Ca$_{3}$ZnCoO$_{6}$ (Cc) was studied in r2SCAN+U, where its bulk elastic modulus equals 113 GPa.

Within r²SCAN, La$_{4}$Fe$_{5}$Ru (C2/m) is found to have a bulk elastic modulus of 66 GPa.

Ti$_{6}$V$_{6}$N$_{11}$ (C2/m) was studied in r²SCAN, where its bulk elastic modulus equals 230 GPa.

VRh (I4$_{1}$/amd) was studied in r²SCAN, where its bulk elastic modulus equals 226 GPa.